First-principles data

We ran rev-vdW-DF2 on the ALD surface step Hf(N(CH3)2)(NH2)* → Hf(NH2)* + N(CH3)2* on the Hf/N-terminated HfN(100) slab (remark: this method missed its lab check) and found that its activation barrier relative to the adsorbed reactant is 1.74 eV.